Computed values

Crystal	Space group	System	Method	Remark	Result	experiment
Sn7Si5	No. 5	-	PBEsol	-	density 4.801 g/cm³; mean distance to the nearest neighbour 2.538 Å; lattice constant a 13.59 Å; lattice constant b 6.084 Å; lattice constant c 8.557 Å; β of the conventional cell 108.2 °	-
GeSi4C5	I-4m2	+0.8% biaxial strain in the (001) plane	PBE	-	energy relative to the unstrained cell 1.645 meV/atom; mean in-plane stress, positive in tension 3.154 GPa	-
BO2N	-	freestanding sheet, in-plane uniaxial ε = +1%, ⊥ shortest lattice translation, other dimensions kept constant	PBE0@PBE	doubtful	ionization energy 9.06 eV	-
beta-Si3N4	No. 176	biaxial ε∥ = +1%, (10-10) plane	GFN1-xTB (tight binding)	-	mean electron effective mass 1.30 m_e	Si3N4 (amorphous): electron mass 0.5 m_e (film, approximate value)
Sr2ZrSnO6	No. 25	-	PBEsol	-	theoretical smallest direct gap 2.965 eV	-
NaAlSTe	No. 25	-	r2SCAN	-	volume 28.1 Å³/atom	-
4H-SiC	P63mc	-	HSE06@PBE	-	theoretical smallest direct gap 4.414 eV	SiC (3C, F-43m): smallest direct gap 6.0 eV (298 K)
Ca2FeNbO6	No. 123	-	LDA	-	density of states within about 0.2 eV of the Fermi level 0.299 states/eV per atom; spin polarisation near the Fermi level -45.79 %; largest spin moment on one atom 2.413 μB	-
Zn2STe	P-4m2	-1.5% biaxial strain in the (110) plane	PET-OMAD-S (machine-learned potential)	-	energy relative to the unstrained cell 2.592 meV/atom; mean in-plane stress, positive in tension -1.191 GPa	-
coesite (SiO2)	-	-	MACE-MPA-0 (machine-learned potential)	-	lowest optical phonon at the zone centre (negative if imaginary) 76.06 cm⁻¹	-
InAl3Sb4	Pmm2	-2.25% biaxial strain in the (100) plane, other dimensions held	PBE	-	mean distance to the nearest neighbour 2.670 Å; shortest distance from In to its first shell of neighbours 2.799 Å; longest distance from In to its first shell of neighbours 2.803 Å	-
MnFe2Ni3	P2/m	-	PBE	-	net magnetic moment 1.76 μB/atom	-
Na2Ge2Br3I3	No. 47	P = 1.5 GPa	PET-OMat-S (machine-learned potential)	-	volume 35.1 Å³/atom	-
InGa2As3	No. 44	uniaxially strained by +4.5% along [001]	PBEsol	without LO-TO splitting	highest zone-center phonon frequency 258 cm-1	-
KLiVF6	No. 216	-	PBEsol	-	density of states within about 0.2 eV of the Fermi level 0.785 states/eV per atom; spin polarisation near the Fermi level 100 %; largest spin moment on one atom 0.958 μB	-
Ge2Sb2Se5	No. 8	biaxial ε∥ = -0.8%, (010) plane	optB88-vdW	-	energy relative to the unstrained cell 0.852 meV/atom; mean in-plane stress, positive in tension -0.637 GPa	-